DFT results

optB86b-vdW run on Fe1 Ni1 Pt2 (space group P4/mmm, tetragonal), +2.25% shear strain between [100] and [001] finished: density of states within about 0.2 eV of the Fermi level = 0.901 states/eV per atom, mean Fermi velocity = 3.376 10⁵ m/s, spin polarisation near the Fermi level = -53.99 %, largest spin moment on one atom = 3.105 μB, energy relative to the unstrained cell = 2.510 meV/atom, shear stress = 2.662 GPa
MS2 run on InGaSSe, sheet (remark: doubtful) finished: electron affinity = 4.56 eV
PET-MAD-S 1.6 (machine-learned potential) run on LiAlTaP3 (space group Ama2) finished: volume = 20.0 Å³ per atom
DFT-PBE run on Al4 B4 N5 P3 (space group Pm, monoclinic) finished: mean distance from the B site to its first shell of neighbours = 1.668 Å